Computed values

stack of MoS2, MoS2 and WS2 (bottom to top) in AbA BcB AbA stacking, registry given bottom first, anions in caps, strained to a shared lattice constant a by LDA (remark: not checked against measurements) => valence band maximum with respect to the top-surface vacuum level -5.372 eV, conduction band minimum relative to the top vacuum level -4.392 eV
hydrogenated amorphous silicon nitride (SiN:H) with 20% H (modelled as Si44N62H26), reaction Si-N + HF → Si-F + H-N of one molecule with one Si-N bond, at one 1.76 Å bond picked as typical, with the attacked Si bonded to 4 N, and the leaving N to 1 H and 2 Si at angles of 103° and 121° to the bond, with the molecule beside it, before it reacts by r²SCAN+rVV10 (remark: the glass is a bond-switching model) => separation between the Si under attack and the departing N 1.79 Å, internuclear distance r between the attacked silicon and the fluorine of the attacking molecule 3.52 Å, distance between the F of the molecule and the transferred H 1.00 Å, N(leaving)–H(transferred) distance 1.53 Å
the gas-phase dissociative ionization e⁻ + SnF2(NH2) → SnF2⁺ + NH2 + 2 e⁻ by B2GP-PLYP-D3(BJ)//ωB97X-D3(BJ) (remark: not checked against measurements) => minimum energy thermochemically required for the reaction at 0 K 12.09 eV
amorphous In-Ga-Zn oxide (In:Ga:Zn = 3:1:2), Ga atom (bonded to 4 O; 3.94 Å from the defect) at an O vacancy holding two H (charge +2; as one H on metal and a hydroxyl; the missing O was bonded to 1 In, 1 Ga and 2 Zn; nearest metals Zn at 1.7 Å, Ga at 2.0 Å, Zn at 2.1 Å, In at 3.0 Å and Ga at 3.4 Å) by r2SCAN (remark: such values missed their lab check; a learned potential made the glass; includes a lasting rearrangement of the glass) => ⁷¹Ga C_Q -18.4 MHz, asymmetry parameter η of the electric field gradient tensor 0.72
dehydrated surface of amorphous SiO2 bearing strained, exposed Si centers and 1.4 free OH groups per square nanometer, reaction aniline → NHPh* + H* (by N-H scission, opening one of the surface's Si-O bonds), 1.45 nm² supercell, gas pressure 10 Pa by transition-state theory on HSE06-D3(BJ)//r²SCAN+rVV10 (remark: r2SCAN+rVV10 missed its lab check on sticking probabilities; one patch of a glass that a learned potential made; the slab has a lower form) => Ea(from adsorbed state, 250 °C) in the Arrhenius rate law 0.61 eV, lg(k/s⁻¹) for the reaction starting from the adsorbed state, 250 °C 7.2, log10 of the backward rate constant (s⁻¹) at 250 °C 4.0, log10 of forward reaction events per site per second at 250 °C, disregarding the reverse reaction 4.4
beta-Si3N4 (0001) surface, 6.0 NH2/nm² + 6.0 NH/nm², reaction N-H* + SiMe3Cl → N-SiMe2Cl* + CH4 (first ligand exchange), 1.50 nm² simulation cell by transition-state theory on rev-vdW-DF2//r²SCAN+rVV10 (remark: r2SCAN+rVV10 missed its lab check on barriers; a higher saddle may lie on the way) => log10(rate/s⁻¹) per free site from the gas at 1 Torr, 100 °C -24.7, log10(rate/s⁻¹) per free site from the gas at 1 Torr, 200 °C -19.6, log10(rate/s⁻¹) per free site from the gas at 1 Torr, 300 °C -16.3, log10(rate/s⁻¹) per free site from the gas at 1 Torr, 400 °C -13.9, log10 of the rate constant in s⁻¹ from the adsorbed state at 100 °C -17.8, log10 of the rate constant in s⁻¹ from the adsorbed state at 200 °C -11.8
adsorbate-free Ru(0001), C atom (in CH3; bonded to 3 H, and to 3 Ru of the surface) of the adsorbed product of the step NMe2* → NMe* + CH3* (earlier: NMe2 is adsorbed alone), at a coverage of 0.99/nm² by r²SCAN ΔSCF on r²SCAN+rVV10 geometries (remark: not checked against measurements; the product may have lower forms) => core-level C 1s binding-energy shift (relative to C bonded to 3 H and N in gaseous HNMe2, after adding the adsorbate-free surface's work function) -2.19 eV, initial-state part of the C 1s shift (relative to C bonded to 3 H and N in gaseous HNMe2, after adding the adsorbate-free surface's work function) 1.60 eV, final-state (screening) part of the C 1s shift (relative to C bonded to 3 H and N in gaseous HNMe2, after adding the adsorbate-free surface's work function) -3.79 eV
cubic InAs (space group F-43m), Nb incorporated on the In sublattice, using elemental reference phases for the atomic chemical potentials by rev-vdW-DF2 with HSE06 band edges (remark: not checked against measurements) => defect formation enthalpy with the Fermi energy at midgap 1.06 eV, most stable charge state with the Fermi level at midgap 2 e
cluster of 2 Ir atoms on a WSe2 monolayer, lowest-lying isomer found, unreacted with the support by r²SCAN+rVV10 (remark: this method missed its lab check; rests on an intact structure that is metastable against reacting with the surface; its magnetic state differs between methods) => energy per atom to break the cluster up completely into isolated adatoms on the surface 0.66 eV, binding energy of one atom to the rest of the adsorbed cluster, relative to an isolated adatom (positive if bound) 1.31 eV, per-atom energy with the bulk metal as zero 4.38 eV, average binding energy per atom of the supported cluster, free-atom reference (positive = bound) 3.19 eV
SiF2* on NiSi(010) (Ni/Si termination, cell with b < a < c) by rev-vdW-DF2 (remark: some starts fell apart, so it may be short-lived) => shortest adsorbate-surface Si-Si bond length 2.36 Å, longest F-Si bond length in the adsorbate 1.62 Å
H-terminated Si(001)-(2×1) under +3.0% biaxial strain, reaction Si2H6(g) + H* → SiH3* + SiH4(g) (exchange with a surface group; the molecule's Si atom gives one of its own H atoms to the leaving group, and takes the surface's) at a surface Si atom, 2.51 nm² simulation cell by transition-state theory on ωB97M-V//r²SCAN+rVV10 with a CCSD(T) cluster correction (remark: not checked against measurements) => log10 of the rate constant in s⁻¹ from the adsorbed state at 800 °C 3.8, log10 of the rate constant in s⁻¹ from the adsorbed state at 1000 °C 5.2
amorphous Al2O3 on amorphous InGaZnO4, O atom (bonded to 3 Al at 1.77 to 1.80 Å; 2.7 Å from the defect's centre; 1.5 Å into the amorphous Al2O3 from the interface) at an O vacancy with added N (charge +1; 0.1 Å into the amorphous InGaZnO4 from the interface) in a stack by HSE06 ΔSCF (remark: atoms' shifts narrowly missed their lab check; one small model of the interface; includes a wider rearrangement of the stack) => O 1s CLS vs. the same atom with the defect absent 0.55 eV
hydroxyl-covered monoclinic HfO2(-111) with OH densities of 2.3 nm⁻² (terminal) and 2.3 nm⁻² (bridging), Hf atom (in C4H13HfN2O; bonded to O and 2 N, and to 2 O of the surface) of the adsorbed product of the step O-Hf(NMe2)3* + H2O → O-Hf(NMe2)2(OH)* + HNMe2 (earlier: Hf(NMe2)4 binds at O-H and loses NMe2 as HNMe2), at a coverage of 0.76/nm² by PBEsol ΔSCF on r²SCAN+rVV10 geometries (remark: not checked against measurements; the product may have lower forms; less sure for a transition metal in a compound) => BE(Hf 4f7/2) − BE(Hf 4f7/2, Hf bonded to 4 N in gaseous Hf(NMe2)4) 0.70 eV
oxidation of the Si–Ge bond in the SiGe cluster model SiH(GeH3)2-GeH3 by HO2⁻ in water, multistep oxidation in 1 M etchant with 3 extra explicit solvent waters by PBE0-D3(BJ)/SMD//B3LYP-D4 (remark: this method missed its lab check; ωB97M-V's barriers for Ge and SiGe are far above those from measured etch rates) => Δ‡G at 25 °C (greatest increase from the reactants or any preceding local minimum) 53.8 kJ mol⁻¹, decadic logarithm of the Eyring–Polanyi rate per bond in s⁻¹ at 25 °C with etchant at 1 mol dm⁻³ 3.4
α-Al2O3 (space group R-3c), Ca incorporated on the Al sublattice, q = -1, defect density 1×10²⁰ cm⁻³, without phonon-carrier scattering, orientational average by HSE06 (partly with r²SCAN force constants) + T-matrix and Boltzmann transport (remark: the same calculation in r2SCAN missed its lab check on dopants that give free carriers; the defect's scattering is probably a little low) => 200 K lattice thermal conductivity 52.0 W m-1 K-1, 400 K lattice thermal conductivity 22.0 W m-1 K-1, 600 K lattice thermal conductivity 14.7 W m-1 K-1
single Mo adatom on the W(110) surface whose outermost layer is one-quarter Sn by transition-state theory on r²SCAN+rVV10 (remark: not checked against measurements; the added element's arrangement is assumed) => surface-diffusion hop rate per path, lowest-barrier direction, 25 °C 6.6e-19 s⁻¹, surface-diffusion hop rate per path, lowest-barrier direction, 100 °C 1e-12 s⁻¹, surface-diffusion hop rate per path, lowest-barrier direction, 250 °C 1.1e-05 s⁻¹, surface-diffusion hop rate per path, lowest-barrier direction, 400 °C 0.092 s⁻¹
clean copper (111) surface, bis(cyclopentadienyl)ruthenium adsorbed on a full inhibitor layer of pyridine (bound by pyridine → C5H4N* + ½ H2; 4.7 per nm²), 1.48 nm² periodic slab model by transition-state theory on rev-vdW-DF2//r²SCAN+rVV10 (remark: not checked against measurements; with estimated vibrations) => Arrhenius activation energy of molecular desorption at 250 °C 0.40 eV, decadic logarithm of the molecular desorption rate constant in s⁻¹ at 150 °C 11.5, decadic logarithm of the molecular desorption rate constant in s⁻¹ at 250 °C 12.4, decadic logarithm of the molecular desorption rate constant in s⁻¹ at 350 °C 13.0
gaseous TaClBr4⁻, doublet, anion of: tetrabromochlorotantalum by ωB97X-D3(BJ) => maximum bond angle θ(Br-Ta-Cl) 122 degrees
isolated slab of 5 cation layers cut parallel to the (010) plane of β-Ga2O3 (space group C2/m), hkl relative to a 12.2 Å × 3.0 Å × 5.8 Å cell, unpassivated by r²SCAN+rVV10 (remark: not checked against measurements; it may have no barrier to the lower form; only metastable) => cation layer 1–2 spacing (numbering from the higher-E_vac side) 1.673 Å, cation layer 2–3 spacing (numbering from the higher-E_vac side) 1.395 Å, cation layer 3–4 spacing (numbering from the higher-E_vac side) 1.733 Å, cation layer 4–5 spacing (numbering from the higher-E_vac side) 1.094 Å
gaseous Hf(SH)2, name: bis(sulfanyl)hafnium by CCSD(T)//ωB97X-D3(BJ) (remark: not checked against measurements) => vertical IP 7.66 eV, adiabatic IP 7.27 eV, electron affinity at the fixed neutral geometry 1.04 eV, EA_adiab 1.16 eV, VDE (anion) 1.21 eV
H_i in a-In-Ga-Zn-O (In:Ga:Zn = 5:1:3), EF at the CBM, referenced to ½H2 by r2SCAN (remark: a learned potential made the glass; not checked against measurements) => std. dev. of formation energy over sites, q = +1 0.25 eV, width (standard deviation) of the distribution of formation energies over sites for charge -1 (hydride centers only at -1) 0.21 eV
C2H6 adsorbed on Co/Si-terminated CoSi2(110) by rev-vdW-DF2 (remark: this method missed its lab check) => binding energy to the surface (negative if bound) -0.26 eV, formation energy referenced to gas-phase CH4 and H2 0.46 eV
antipolar orthorhombic (Pbca) ZrO2 with La on 6.25% of the cation sites, Ga on 6.25% of the cation sites and compensating vacancies on 3.12% of the O sites, stress-free, one quasi-random Zr28La2Ga2O62 cell by r²SCAN+rVV10 => ECN(O) 3.3, mean bond length of oxygen atoms 2.137 Å
amorphous In-Zn mixed oxide with a molar In-to-Zn ratio of 1:1, metal with a share of the trapped electrons at an O vacancy (charge 0) by r2SCAN (remark: such values missed their lab check, which had only other elements; a learned potential made the glass; some sites may ionize in a larger cell; some sites aren't minima in HSE06; some sites include a lasting rearrangement of the glass) => mean magnitude of the ¹¹⁵In quadrupolar coupling constant C_Q over the 4 sites coordinated by 5 O 182 MHz
cubic zinc-blende GaN with 8.33% of the cations substituted by Sc, zero pressure, one Ga44Sc4N48 SQS by LDA => lattice parameter a 4.486 Å
overlayer of (CH3)3CN on the Si-terminated hexagonal MoSi2(10-11) surface, periodic surface cell of 1.07 square nanometres by rev-vdW-DF2 (remark: not checked against measurements) => E_f/adsorbate (mean) at 0.9 per nm², gas references CH4, NH3 and H2 1.69 eV, E_f/adsorbate (mean) at 1.9 per nm², gas references CH4, NH3 and H2 1.76 eV, E_f/adsorbate (mean) at 2.8 per nm², gas references CH4, NH3 and H2 1.93 eV, E_f/adsorbate (mean) at 3.7 per nm², gas references CH4, NH3 and H2 2.13 eV
wurtzite GaN with 4.17% In on the cation sublattice, unstressed, one Ga46In2N48 SQS, uniform polarity inversion across the flat-layer hexagonal state by r2SCAN (remark: the same calculation in r2SCAN+rVV10 missed its lab check; real films switch at far lower fields) => intrinsic Ec from the steepest slope of the path (forward) 38.4 MV/cm, Ec,int from the path's maximum slope, backward direction 38.3 MV/cm
Al(C2H5)3(ads) + TiBr4(ads) → Al(C2H5)3Br(ads) + TiBr3(ads) on Al-terminated γ-TiAl(110) by r²SCAN+rVV10//rev-vdW-DF2 (remark: this method puts whole depositions too far uphill; the energy of spin polarization is rev-vdW-DF2's; the slab's lower magnetic state isn't used) => energy change of the surface reaction, each species adsorbed on its own 0.56 eV
Ir (space group Fm-3m), (11 -1 1) surface, unreconstructed, vicinal to (100) by r²SCAN+rVV10 on rescaled PBEsol geometries (remark: not checked against measurements) => surface formation energy 3.58 J m-2
(001)-oriented SrNbO3/P4mm-KNbO3/SrNbO3 heterostructure with SrO-terminated electrodes under short-circuit boundary conditions, film: 17 cation layers, termination: NbO2, electrodes: SrNbO3 (cubic perovskite) strained to the film, model: abrupt single-domain by spin-polarized r²SCAN+rVV10 on geometries relaxed without spin (remark: the same calculation in r2SCAN+rVV10 missed its lab check; sensitive to the k-mesh; carriers spilled into the film in r2SCAN+rVV10, so barriers and fields reflect a pinned band edge, not the interface; rough, as the potential in the film isn't linear; includes any change in the interface's bonding) => electron barrier with polarization pointing away from the electrode minus that with it pointing toward the electrode -0.11 eV
gas-phase reaction GaBr3(OH2) → GaBr3 + H2O by a collision-limit estimate on ωB97M-V//PBE0-D3(BJ) (remark: not checked against measurements) => log10 of the upper limit to the high-pressure-limit rate constant (s⁻¹) at 200 °C 8.6, log10 of the upper limit to the high-pressure-limit rate constant (s⁻¹) at 300 °C 10.0, log10 of the upper limit to the high-pressure-limit rate constant (s⁻¹) at 400 °C 10.9
vacancy-compensated Mg-doped Pca2₁ Hf0.5Zr0.5O2, Mg on 3.12% of cation sites and vacancies on 1.56% of O sites, uniform switching through the tetragonal structure, (111) film, ε_biax = 0%, one quasirandom Zr16Hf15MgO63 cell by r2SCAN (remark: the same calculation in r2SCAN+rVV10 missed its lab check; real films switch at far lower fields) => intrinsic Ec from the steepest slope of the path (forward) 11.7 MV/cm, Ec,int from the path's maximum slope, backward direction 11.0 MV/cm